Calculated properties

sodium indium tungstate (NaInW<sub>2</sub>O<sub>8</sub>) in P2, point defect V<sub>O</sub><sup>0</sup> (site 3 of 4), supercell size: 24 atoms, reference: pure elements by DFT-PBE (remark: doubtful: it includes the strain energy of another functional's geometry) → ΔE<sub>f</sub> 3.67 eV
α-quartz GeO2 in P3221, (0001) surface, 7.5 Å film by DFT-PBEsol → calculated minimum direct band gap 3.031 eV; vs lab value: bulk GeO2 (hexagonal, quartz type, P3121): band gap = 6.6 eV
Hf<sub>4</sub>ZnSn(010) slab in C2/m, d<sub>slab</sub> = 5.4 Å by DFT-PBEsol → average nearest-neighbor distance 2.882 Å, geometric slab thickness excluding atomic radii 3.678 Å, minimum distance between any two atoms 2.830 Å
Y<sub>2</sub>ScAlN<sub>4</sub> in R3m, point defect C<sub>N</sub> (next to 3 Al and 3 Y), substituted fraction x = 1/16 by DFT-PBEsol → calculated energy separation between the highest filled and lowest empty states 0.000 eV
theta-aluminum oxide in C2/m by HSE06@PBE → calculated largest energy gap near the Fermi level 6.492 eV, calculated energy separation between the highest filled and lowest empty states 6.492 eV; vs lab value: band gap = 7.4 eV (θ)
TiGeSi(010) slab in Fdd2, d<sub>slab</sub> = 4.3 Å by DFT-PBEsol → density of states within about 0.2 eV of the Fermi energy 0.717 states/eV per atom
GeSb2Se2Te2 in R-3m, (10-11) surface, 7.1 Å film by DFT (LDA) → density of states within about 0.2 eV of the Fermi energy 0.363 states/eV per atom
GeBi<sub>2</sub>Te<sub>4</sub> in R3m by DFT (r2SCAN) (remark: doubtful: it includes the strain energy of another functional's geometry) → ΔE<sub>f</sub> -0.18 eV atom⁻¹; vs lab value: GeBi2Te4 (R-3m): formation enthalpy = -149.8 kJ/mol (298 K, EMF)
In<sub>5</sub>GaP<sub>6</sub> in P31m by DFT-PBE (remark: doubtful) → static dielectric constant κ 14.9
Ni<sub>3</sub>Fe, film with its surfaces parallel to the (111) planes, approximately 10 Å thick by DFT-PBE → a-axis length 5.008 Å, average nearest-neighbor distance 2.467 Å, vertical height h between the lowest and highest atoms 8.119 Å
nickel monophosphide (NiP) in Pbca by DFT-PBE → density of states within about 0.4 eV of the Fermi energy 0.376 states/eV per atom
CdHgSeTe(11-20) slab in P3m1, d<sub>slab</sub> = 8.9 Å by DFT-PBE → ionization potential (IP) 5.37 eV
In3Al2GaS3Se3 in Cm by PBE+D3(BJ) → electron effective mass m* 0.18 mₑ
InGaP2 in P3m1, (11-20) surface, 4.0 Å film by HSE06@PBE → electron affinity χ 3.51 eV
MnP-type nickel monosilicide(001) slab, d<sub>slab</sub> = 10.9 Å by DFT (LDA) → surface energy per unit area 2.21 J/m^2
Sn<sub>6</sub>Ge<sub>3</sub>PbSi<sub>2</sub> in C2 by DFT-PBE → D<sub>calc</sub> 5.361 g/cm³, average nearest-neighbor distance 2.674 Å, a-axis length 13.99 Å, b 6.279 Å, c-axis lattice parameter 8.863 Å, cell angle beta (conventional cell) 108.3 °
B20 rhodium silicide in P2<sub>1</sub>3, point defect V<sub>Rh</sub><sup>0</sup>, 32-atom supercell, Si-rich conditions by DFT-PBEsol (remark: doubtful: it includes the strain energy of another functional's geometry) → ΔE<sub>f</sub> 0.24 eV
MgCdZnO3 in P3m1, neutral Cd vacancy, 24-atom cell by DFT-PBE → net magnetic moment of the simulation cell (spin only) 2 μB, largest local magnetic moment (spin contribution) 0.226 μB
ScInAl<sub>2</sub>O<sub>6</sub> in R3, point defect Si<sub>Al</sub> (site 1 of 2), 25% Si-doped by DFT-PBEsol → a-axis length 5.111 Å, c-axis lattice parameter 13.02 Å, average distance from the dopant site to its 6 nearest neighbors 1.817 Å, volume change per atom -1.547 %
Zn<sub>4</sub>SnSiO<sub>8</sub> in F-43m by hybrid DFT (HSE06) → calculated largest energy gap near the Fermi level 3.005 eV, calculated energy separation between the highest filled and lowest empty states 3.005 eV
Sc<sub>5</sub>InN<sub>6</sub> in Cmmm, point defect V<sub>N</sub><sup>0</sup> (site 4 of 4), supercell size: 24 atoms, reference: pure elements by PET-OMat-S (machine-learned potential) → ΔE<sub>f</sub> 1.90 eV
PtCo<sub>3</sub> in Cmmm by DFT (LDA) → density of states within about 0.4 eV of the Fermi energy 1.237 states/eV per atom, spin polarisation near the Fermi level -51.93 %, largest local magnetic moment (spin contribution) 1.747 μB
bismuth telluroiodide (BiTeI) in P6<sub>3</sub>mc, freestanding sheet, 2 layers thick by PBE+D3(BJ) → hole effective mass (harmonic mean over directions) 0.843 mₑ
TaW2, (10-10) film, about 8 Å thick ({211} on the underlying cubic axes) by vdW-DF-cx → density of states within about 0.2 eV of the Fermi energy 0.989 states/eV per atom